{"compound": "Sr2YAlTe5", "space_group": "#36", "system": "Y monovacancy", "method": "HSE06 hybrid DFT", "(3-/-) level relative to the valence band maximum [eV]": 1.12, "(3-/-) level's depth below the conduction band minimum [eV]": 0.65}
{"compound": "LuBi(BO3)2", "space_group": "R-3", "system": "Ni on Lu's site", "method": "r2SCAN with HSE06 band edges", "(0/+) level relative to the valence band maximum [eV]": 0.82, "(0/+) level's depth below the conduction band minimum [eV]": 4.43, "(-/0) level relative to the valence band maximum [eV]": 1.16, "(-/0) level's depth below the conduction band minimum [eV]": 4.08, "(3-/-) level relative to the valence band maximum [eV]": 4.36, "(3-/-) level's depth below the conduction band minimum [eV]": 0.89}